Computed values

Calculations on HfV2Pd2 (space group Cmcm, No. 63) with PBEsol yield a formation energy of -0.27 eV/atom.
Calculations on VNbP2 (space group Pmc2_1, No. 26) with r2SCAN yield a phonon-limited resistivity at 300 K of 88.4 μΩ cm.
With DD-RSH-CAM+SOC, we obtain for InAl4P4As (space group R3m, No. 160) (uniaxially strained by -1% along [1-100]) a theoretical smallest direct gap of 2.821 eV.
Calculations on CaMgPd2Si2 (space group P-3m1) (on the lattice of CaMgPd2Ga2) with r2SCAN yield a resistivity times mean free path, ρλ (along c) of 36.97 10⁻¹⁶ Ω m².